Task: estimate the r2SCAN result for rhombohedral AlCdPSe (R3m, No. 160).
Answer: mass density 4.323 g/cm^3, ⟨d_NN⟩ 2.441 angstrom, cell parameter a 4.019 angstrom, unit-cell parameter c 20.55 angstrom and average distance from the Al site to its 4 nearest neighbors 2.415 angstrom

Q: What does PBEsol give for tetragonal NiCa2 (I4/mcm, No. 140)?
A: The mass density is 3.102 g/cm^3, the ⟨d_NN⟩ is 2.985 angstrom, the cell parameter a is 7.004 angstrom, the unit-cell parameter c is 6.061 angstrom and the average distance from the Ni site to its 10 nearest neighbors is 2.994 angstrom.

Task: estimate the r2SCAN result for Y2Cu3Al (Cm).
Answer: mass density 5.931 g/cm^3, ⟨d_NN⟩ 2.639 angstrom, cell parameter a 9.760 angstrom, lattice constant b 4.325 angstrom, unit-cell parameter c 6.949 angstrom and conventional-cell β 131.0 degrees

Task: estimate the r2SCAN+D3(BJ) result for ZnBiCl (Cmcm).
Answer: mass density 6.126 g/cm^3, ⟨d_NN⟩ 2.490 angstrom, cell parameter a 4.860 angstrom, lattice constant b 16.77 angstrom, unit-cell parameter c 4.122 angstrom and average distance from the Cl site to its 2 nearest neighbors 2.385 angstrom

Q: What does r2SCAN give for orthorhombic PbGe5SiC (Pmm2, No. 25)?
A: The mass density is 6.009 g/cm^3, the ⟨d_NN⟩ is 2.244 angstrom, the cell parameter a is 3.883 angstrom, the lattice constant b is 7.902 angstrom, the unit-cell parameter c is 5.498 angstrom and the average distance between Si and its 4 nearest neighbours is 2.491 angstrom.

Task: estimate the r2SCAN result for cubic CuPd2In (Fm-3m, No. 225).
Answer: mass density 10.63 g/cm^3, ⟨d_NN⟩ 2.707 angstrom, cell parameter a 6.253 angstrom and average distance from the In site to its 8 nearest neighbors 2.707 angstrom

Task: estimate the r2SCAN result for cubic SnHgMg2 (Fm-3m, No. 225).
Answer: mass density 6.857 g/cm^3, ⟨d_NN⟩ 3.070 angstrom, cell parameter a 7.090 angstrom and average distance from the Sn site to its 8 nearest neighbors 3.070 angstrom

Q: What does PBEsol give for tetragonal Al2Os2YB (P4/mmm, No. 123)?
A: The mass density is 9.389 g/cm^3, the ⟨d_NN⟩ is 2.340 angstrom, the cell parameter a is 4.178 angstrom, the unit-cell parameter c is 5.412 angstrom and the average distance from the Y site to its 2 nearest neighbors is 2.706 angstrom.

Task: estimate the r2SCAN result for orthorhombic ZrBiCuS4 (Imma, No. 74).
Answer: mass density 5.231 g/cm^3, ⟨d_NN⟩ 2.437 angstrom, cell parameter a 7.524 angstrom, lattice constant b 7.606 angstrom, unit-cell parameter c 10.92 angstrom and average distance from the Zr site to its 6 nearest neighbors 2.597 angstrom

Task: estimate the PBEsol result for orthorhombic WScO4 (Cmmm, No. 65).
Answer: mass density 7.049 g/cm^3, ⟨d_NN⟩ 1.969 angstrom, cell parameter a 6.653 angstrom, lattice constant b 6.946 angstrom, unit-cell parameter c 2.985 angstrom and average distance from the Sc site to its 6 nearest neighbors 2.079 angstrom

Q: What does r2SCAN give for tetragonal NbTa2VC4 (P4/mmm, No. 123)?
A: The mass density is 10.74 g/cm^3, the ⟨d_NN⟩ is 2.150 angstrom, the cell parameter a is 3.119 angstrom, the unit-cell parameter c is 8.804 angstrom and the average distance from the V site to its 6 nearest neighbors is 2.182 angstrom.

Task: estimate the r2SCAN result for tetragonal Sn2HgMgP4 (I-4, No. 82).
Answer: mass density 4.827 g/cm^3, ⟨d_NN⟩ 2.531 angstrom, cell parameter a 5.910 angstrom, unit-cell parameter c 11.55 angstrom and average distance from the Sn site to its 4 nearest neighbors 2.523 angstrom

Task: estimate the r2SCAN result for RbCoF6 (R-3m).
Answer: mass density 3.562 g/cm^3, ⟨d_NN⟩ 1.896 angstrom, cell parameter a 7.530 angstrom, unit-cell parameter c 7.358 angstrom and average distance from the Co site to its 6 nearest neighbors 1.748 angstrom

Q: What does HSE06 give for monoclinic B2AsP (Cm, No. 8)?
A: The mass density is 4.222 g/cm^3, the ⟨d_NN⟩ is 1.983 angstrom, the cell parameter a is 12.22 angstrom, the lattice constant b is 3.269 angstrom, the unit-cell parameter c is 5.665 angstrom and the conventional-cell β is 117.6 degrees.

Q: What does r2SCAN give for triclinic Ga3Zr4Hf2O3 (P1, No. 1)?
A: The mass density is 8.632 g/cm^3, the ⟨d_NN⟩ is 2.434 angstrom, the cell parameter a is 5.435 angstrom, the lattice constant b is 5.436 angstrom, the unit-cell parameter c is 7.581 angstrom and the average distance between Hf and its 3 nearest neighbours is 2.284 angstrom.

Task: estimate the r2SCAN result for rhombohedral Zn6MgSe7 (R3m, No. 160).
Answer: mass density 4.953 g/cm^3, ⟨d_NN⟩ 2.458 angstrom, cell parameter a 4.031 angstrom, unit-cell parameter c 69.28 angstrom and average distance from the Se site to its 4 nearest neighbors 2.471 angstrom

Q: What does r2SCAN give for ZrAg5Ga (P4/mmm)?
A: The mass density is 8.734 g/cm^3, the ⟨d_NN⟩ is 2.739 angstrom, the cell parameter a is 4.330 angstrom, the unit-cell parameter c is 7.100 angstrom and the average distance from the Ag site to its first coordination shell is 2.960 angstrom.

Q: What does r2SCAN give for cubic TaGaBa2O6 (Fm-3m, No. 225)?
A: The mass density is 7.876 g/cm^3, the ⟨d_NN⟩ is 2.173 angstrom, the cell parameter a is 8.062 angstrom and the average distance from the Ta site to its 6 nearest neighbors is 2.000 angstrom.

Task: estimate the r2SCAN result for Ru4Al3Ge (Im-3m).
Answer: mass density 8.737 g/cm^3, ⟨d_NN⟩ 2.582 angstrom, cell parameter a 5.963 angstrom, average distance between Al and its 8 nearest neighbours 2.582 angstrom and average distance between Ge and its 8 nearest neighbours 2.582 angstrom

When Ga4Li5 (P-3m1) is measured, the density is 3.8 g/cm³ (trigonal, X-ray diffraction) and a = 4.375, c = 8.257 Å (trigonal, X-ray diffraction).
Q: What does r2SCAN give for trigonal Ga4Li5 (P-3m1, No. 164)?
A: The mass density is 3.919 g/cm^3, the ⟨d_NN⟩ is 2.645 angstrom, the cell parameter a is 4.318 angstrom, the unit-cell parameter c is 8.230 angstrom and the average distance from the Ga site to its 14 nearest neighbors is 2.851 angstrom.

Q: What does HSE06 give for Cs2Hg3Ti2S8 (P-1)?
A: The mass density is 4.516 g/cm^3, the ⟨d_NN⟩ is 2.477 angstrom, the cell parameter a is 6.647 angstrom, the lattice constant b is 8.007 angstrom, the unit-cell parameter c is 9.299 angstrom and the average distance from the Ti site to its 4 nearest neighbors is 2.267 angstrom.

Task: estimate the r2SCAN+D3(BJ) result for Hf3STe2Se3 (P1).
Answer: mass density 7.201 g/cm^3, ⟨d_NN⟩ 2.653 angstrom, cell parameter a 6.581 angstrom, lattice constant b 6.590 angstrom, unit-cell parameter c 7.395 angstrom and average distance between Se and its 3 nearest neighbours 2.670 angstrom

Q: What does r2SCAN give for tetragonal ZnBaSi3 (I-4m2, No. 119)?
A: The mass density is 4.631 g/cm^3, the ⟨d_NN⟩ is 2.692 angstrom, the cell parameter a is 4.668 angstrom, the unit-cell parameter c is 9.445 angstrom and the average distance from the Si site to its first coordination shell is 2.574 angstrom.

Q: What does r2SCAN give for InGaB2As3Sb (Cm)?
A: The mass density is 5.658 g/cm^3, the ⟨d_NN⟩ is 2.227 angstrom, the cell parameter a is 12.73 angstrom, the lattice constant b is 3.789 angstrom, the unit-cell parameter c is 6.812 angstrom and the conventional-cell β is 99.05 degrees.